Within a mean-field microkinetic model on rev-vdW-DF2 (worse than guessing on published processes), thermal ALD of Ru on Ru(10-11) from Ru(EtCp)(dmpd), then O2 (doses: 10 Pa for 2 s then 100 Pa for 10 s, with 5 s purges, dmpd: 2,4-dimethylpentadienyl) (remark: this model missed its lab check; the model has no sink for the precursor's carbon, so any that stays limits growth; saturation is unsure, as dense layers rebuild the surface; self-limited growth) is found to have a net growth per cycle (GPC) of Ru at 200 °C of 0.83 atoms/nm², a net growth per cycle (GPC) of Ru at 300 °C of 1.1 atoms/nm² and a net growth per cycle (GPC) of Ru at 400 °C of 1.1 atoms/nm².
Within HSE, Tc_Sn in rutile SnO2 (#136) (in its lowest form at each charge) (remark: the supercell may bias an open shell's anisotropy; not checked against measurements) is found to have a Fermi level above E_V at which the stable charge state changes between +1 and 0, for a hydrostatic volume change of -1.5% of 1.571 eV, a Fermi level above E_V at which the stable charge state changes between +1 and 0, for a hydrostatic volume change of +1.5% of 1.490 eV, a (+1/0) charge transition level above the VBM at -2% biaxial strain in the (001) plane of 1.627 eV, a (+1/0) charge transition level above the VBM at +2% biaxial strain in the (001) plane of 1.478 eV, a thermodynamic transition level ε(+1/0) relative to the valence band maximum, uniaxial stress along [100] giving -1% strain of 1.538 eV and a thermodynamic transition level ε(+1/0) relative to the valence band maximum, uniaxial stress along [100] giving +1% strain of 1.522 eV.
Within RPBE//r²SCAN+rVV10, the ligand transfer F* + GeCl4 → Cl* + GeFCl3, which hands Cl to a top In atom (originally bonded to 6 F) on InF3 (01-12) surface (1.17 nm² cell) (remark: r2SCAN+rVV10 missed its lab check on barriers; a more strongly bound state lies off this path) is found to have an effective activation energy E_a,eff (largest uphill climb from any state to a later one, desorption included) of 0.87 eV.
Within rev-vdW-DF2, the reaction NH3* → NH2* + H* on Rh(111) precovered with 1.3 hfac per nm² (1.57 nm² cell, hfac: hexafluoroacetylacetonate) (remark: this method missed its lab check on clean surfaces' barriers; any barrier to entering the layer is left out) is found to have a transition-state energy referenced to the vapour-phase reactant of 0.08 eV.
Within LDA, Gd-substituted SrHfO3 perovskite (2 Gd replacing Sr, 1 Sr vacancy, 8-f.u. cell) (lowest arrangement found, stress-free, space group Pm, pseudocubic axes a ≤ b ≤ c, single domain at 0 K and fixed strain) (remark: not checked against measurements) is found to have an a-axis relative permittivity between −1 and +1 MV/cm of 25.4, a P(1 MV/cm) − P(0) along a in the stiffer sense of 2.15 μC/cm², a capacitive energy density at an a-axis electric field of 1 MV/cm with the stiffer polarity of 1.07 J/cm³, a field-induced polarization along a at 1 MV/cm (softer sense) of 2.17 μC/cm² and a stored energy density at 1 MV/cm along a (softer field polarity) of 1.09 J/cm³.
The reaction Zn-O + HF → Zn-F + H-O of one molecule with one Zn-O bond in a-ZnSnO3 (at one 2.07 Å bond picked for a low transition state, with the attacked Zn bonded to 4 O, and the leaving O to 3 Zn and 1 Sn at angles of 97°, 111° and 125° to the bond) was studied in PBE0-D3(BJ) on r²SCAN+rVV10 geometries (remark: the same calculation in r2SCAN+rVV10 missed its lab check on reaction energies; a learned potential made the glass; other bonds change too; the search is unsure in glasses with a metal; the molecule falls apart with no barrier; includes a lasting rearrangement of the glass), where its ΔE_rxn (vs. free molecule + empty glass, negative = favourable) equals -0.55 eV.
Within r²SCAN, Zr at the Rh(111)/α-Al2O3(0001) coincidence interface with Al-terminated α-Al2O3 (most stable site, one solute atom per 0.75 nm², matched at 3:1 surface cells, rotated by 30°, Al2O3 strained by -2.2% and -2.2%) (remark: an idealized interface, with no sites tried inside the Al2O3; a lower structure may exist; a lower, rearranged form isn't counted; the host has moments that may be an artifact) is found to have a shortest Zr-Rh distance from the solute of 2.71 Å, a Zr solute charge from Bader analysis of 1.75 e and a Voronoi volume of the Zr solute of 14.4 Å^3.
Vacancy-assisted Pt migration in Zr (#194) (on Zr's site, paired with a vacancy of Zr) was studied in PBEsol on r²SCAN geometries (remark: the same calculation in r2SCAN missed its lab check on differences between solutes), where its intrinsic diffusion activation energy (equilibrium vacancies) equals 3.00 eV and its activation energy of diffusion at a fixed vacancy concentration equals 0.83 eV.
Within HSE, the (Y_Zr + Hf_Zr) complex in monoclinic ZrO2 (#14) (charge +1, spin 1, about C1 symmetry, nucleus: Zr with 7 O at 2.09 to 2.18 Å, 2.18 Å from the atom with the most spin) (remark: the isotropic part is numerically unsure by about 3 MHz; the isotropic part lacks core polarization) is found to have a ⁹¹Zr hyperfine interaction tensor eigenvalue closest to zero of 11.8 MHz, an intermediate-magnitude principal value of the ⁹¹Zr hyperfine tensor of 12.1 MHz and a ⁹¹Zr principal hyperfine coupling constant of largest magnitude of 12.6 MHz.
Ir(acac)(CO)2 adsorbed on Ir(111) precovered with 3.7 NH per nm² (1.61 nm² cell, acac: acetylacetonate) was studied in r²SCAN+rVV10//rev-vdW-DF2 (remark: the same calculation in rev-vdW-DF2 missed its lab check on clean surfaces; the layer has a lower arrangement that the search missed; the search may have missed a lower arrangement of the layer), where its change in E_ads with respect to the pristine surface (positive = less strongly bound) equals 0.38 eV.
Hg_Si in zinc-blende SiGe (an ordered alloy, charge 0, spin 1, about C3v symmetry, nucleus: Si with 4 Ge at 2.39 to 2.41 Å, 2.39 Å from the atom with the most spin, mean of 6 alike) was studied in r²SCAN on HSE06 geometries (remark: the ground state is unsure; the isotropic part lacks core polarization), where its ²⁹Si Fermi contact term equals -3.83 MHz and its ²⁹Si anisotropic hyperfine parameter b (with A∥ = a + 2b) equals -1.84 MHz.
a free-standing (0001) film of 7 cation layers cut from wurtzite (P63mc) GaN (2×2 cell, with 3 × (OH⁻ added on the positive face and H⁺ added on the negative face), doped with 1 Al for Ga per 35 Å² cell, dopants in the outermost cation layer at the polarization's positive face) was studied in LDA on r²SCAN+rVV10 geometries (remark: not checked against measurements), where its solution energy (taking up wurtzite AlN and giving off wurtzite GaN) equals -0.506 eV per Al.